First-principles data

| crystal | symmetry | case | theory | result |
|---|---|---|---|---|
| RbAu<sub>2</sub>PSe<sub>4</sub>(010) | I222 | 12.0 Å film | HSE06 | calculated direct gap E<sub>g</sub>,dir 2.684 eV |
| In<sub>2</sub>Al<sub>3</sub>P<sub>4</sub>Sb(11-20) | R3m | 8.2 Å film | HSE06 | mean NN distance 2.424 angstrom; z<sub>max</sub> − z<sub>min</sub> of the slab's atomic positions 7.226 angstrom; min. internuclear distance 2.317 angstrom |
| RbInPo | Cmcm | (001) surface, 8.3 Å film | LDA | surface energy 0.39 J m⁻² |
| tetragonal Ag₂CuTaTe₄ | P4̄2m | Cd_Cu, 1/4 substitution | r²SCAN | substitution energy 1.07 eV |
| Y<sub>3</sub>PSb<sub>2</sub>(001) | I4/mmm | 8.9 Å film | r²SCAN | mean NN distance 2.893 angstrom; z<sub>max</sub> − z<sub>min</sub> of the slab's atomic positions 6.231 angstrom; min. internuclear distance 2.742 angstrom |
| KLaSiSe<sub>4</sub> | P2<sub>1</sub> | neutral v<sub>Se</sub> (site 2 of 4), 28-atom cell, from the pure elements | r²SCAN | E<sub>f</sub> 2.59 eV |
| Ti<sub>3</sub>Mo<sub>2</sub>Ni intermetallic | P4/mmm | neutral v<sub>Ni</sub>, 24-atom cell | r²SCAN | max. displacement of host atoms 0.059 angstrom |
| titanium ruthenium antimonide (Ti<sub>5</sub>Ru<sub>6</sub>Sb) | Immm | - | GGA-PBEsol | θ<sub>D</sub>^el 488.9 K |